Mg3MoN4 (magnesium molybdenum nitride) (space group C2/m), (0 0 1)-oriented surface, 12.1 Å thick layer by DFT (r2SCAN) -> surface energy 1.14 J/m2
SrAgCrTe3 (strontium silver chromium telluride) (space group P2_1/m), (0 1 0)-oriented surface, 8.4 Å thick layer by BEEF-vdW (remark: doubtful: it includes the strain energy of another functional's geometry) -> surface energy 0.48 J/m2
MoAl intermetallic (space group Fd-3m), (1 1 0)-oriented surface, 6.5 Å thick layer by DFT (PBEsol) -> surface energy 2.32 J/m2
ZrTiSi (zirconium titanium silicide) (space group P4/nmm), (1 0 0)-oriented surface, 3.8 Å thick layer by BEEF-vdW -> surface energy 2.19 J/m2